{"compound": "BiGa2InO6", "space_group": "R3", "method": "CHGNet 0.3.0 (machine-learned potential)", "atomic volume [A^3/atom]": 12.4}
{"compound": "AlIn3Sb4", "space_group": "Cm", "system": "ordered Cm structure with 38% unlike-atom pairs", "method": "r²SCAN", "atomic volume [A^3/atom]": 33.7}
{"compound": "Cl10Cs6CuZn", "space_group": "I-42m", "method": "GGA-PBEsol", "atomic volume [A^3/atom]": 33.1}
{"compound": "S2SeSn2Te", "space_group": "P3m1", "system": "(0001) in-plane biaxial strain of -2%", "method": "PBE+D3(BJ)", "perpendicular strain ε⊥ along the (0001) normal [%]": 1.682}
{"compound": "Fe3Co2Pt", "space_group": "P-3m1", "method": "r²SCAN", "remark": "doubtful: it includes the strain energy of another functional's geometry", "formation energy per atom [eV per atom]": -0.18}
{"compound": "Hf2ZrTiSi4", "space_group": "Pm", "system": "-1.5% biaxial strain in the (100) plane", "method": "PET-OMAD-S (machine-learned potential)", "atomic volume [A^3/atom]": 16.0}
{"compound": "AlIn2Sb3", "space_group": "I-4m2", "method": "GGA-PBEsol", "theoretical band gap [eV]": 0.18}
{"compound": "InAl2P3", "space_group": "P3m1", "method": "GGA-PBE", "electron band mass [mₑ]": 0.36}
{"compound": "Hf3O8Zr", "space_group": "P-4m2", "system": "(110) in-plane biaxial strain of +0.8%", "method": "DFT-LDA", "remark": "doubtful", "directional harmonic mean hole mass ⟨1/mh*⟩⁻¹ [mₑ]": 1.245}
{"compound": "InAuTe", "space_group": "P63/mmc", "method": "GGA-PBEsol", "VRH shear modulus G [GPa]": 10.27, "VRH Young's modulus [GPa]": 28.32, "Poisson's ratio (Voigt–Reuss–Hill average)": 0.379, "longitudinal wave velocity of the polycrystalline aggregate [km/s]": 2.398, "transverse elastic wave velocity in the polycrystal [km/s]": 1.060, "ΘD (elastic) [K]": 119.3}
{"compound": "Mg4H7F", "space_group": "Amm2", "system": "-0.5% uniaxial strain along [010]", "method": "GGA-PBEsol", "ε(0)": 9.6}
{"compound": "Ag2CuIn", "space_group": "P3m1", "method": "GGA-PBE", "N(E) within ~0.4 eV of EF [states/eV per atom]": 0.297}
{"compound": "GeBiSb3Te7", "space_group": "P3m1", "method": "GGA-PBE", "remark": "doubtful: it includes the strain energy of another functional's geometry", "formation energy per atom [eV per atom]": -0.14}
{"compound": "KLiSe2", "space_group": "P63/mmc", "method": "DFT-LDA", "remark": "doubtful: it includes the strain energy of another functional's geometry", "formation energy per atom [eV per atom]": -0.85}
{"compound": "AlB2GaN4", "space_group": "Amm2", "system": "uniaxial strain ∥ [100]: +2%", "method": "vdW-DF-cx", "atomic volume [A^3/atom]": 8.5}
{"compound": "CdCu2O4Sn", "space_group": "C2/m", "system": "biaxially strained by +1.5% in the (001) plane, cell otherwise fixed", "method": "GGA-PBE", "⟨dNN⟩ [Å]": 1.967, "shortest Cu–neighbor distance in the first coordination shell [Å]": 1.889, "longest Cu bond length in the first coordination shell [Å]": 1.898}
{"compound": "Mg3O4Zn", "space_group": "Pm-3m", "system": "uniaxial strain ∥ [111]: -4.5%", "method": "GGA-PBE", "length of lattice vector a [Å]": 4.238, "crystallographic density Dx [g/cm3]": 4.423, "⟨dNN⟩ [Å]": 2.119, "shortest Mg–neighbor distance in the first coordination shell [Å]": 2.119, "longest Mg bond length in the first coordination shell [Å]": 2.119, "average lateral strain [%]": 0.970}
{"compound": "Ge2PbSn", "space_group": "P-4m2", "system": "(110) in-plane biaxial strain of -1%", "method": "MACE-MPA-0 (machine-learned potential)", "energy relative to the unstrained structure [meV/atom]": 0.805, "average in-plane stress (tensile positive) [GPa]": -0.429}
{"compound": "hexagonal zinc sulphide", "system": "starting prototype: wurtzite", "method": "DFT-LDA", "remark": "doubtful: it includes the strain energy of another functional's geometry", "formation energy per atom [eV per atom]": -0.90, "observed": "ZnS (zinc blende, F-43m): formation enthalpy = -49.2 kcal/mol (298 K)"}
{"compound": "LiOH", "space_group": "P4/nmm", "system": "-2.4% uniaxial strain along [110], other dimensions held", "method": "PBE+D3(BJ)", "energy relative to the unstrained structure [meV/atom]": 1.803, "uniaxial tensile stress (negative in compression) [GPa]": -2.175}
{"compound": "O6Sr2TiZr", "space_group": "Fm-3m", "method": "MACE-MPA-0 (machine-learned potential)", "atomic volume [A^3/atom]": 13.5}
{"compound": "LiO6PZr2", "space_group": "P4/mmm", "method": "mBJ", "theoretical min. direct gap [eV]": 1.232}
{"compound": "yttrium tantalate", "space_group": "P21", "system": "(001) in-plane biaxial strain of +0.8%", "method": "PET-OMat-S+D3(BJ) (machine-learned potential)", "energy relative to the unstrained structure [meV/atom]": 1.694, "average in-plane stress (tensile positive) [GPa]": 2.807}
{"compound": "CdMgSTe", "space_group": "R3m", "system": "(10-10) in-plane biaxial strain of +1%", "method": "GGA-PBE", "atomic volume [A^3/atom]": 29.8}